{"compound": "GdYAl2O6", "space_group": "R32", "method": "HSEsol", "remark": "doubtful: it includes the strain energy of another functional's geometry", "energy of mixing from YAlO3 and GdAlO3 in the R-3c structure [meV/atom]": 1.238}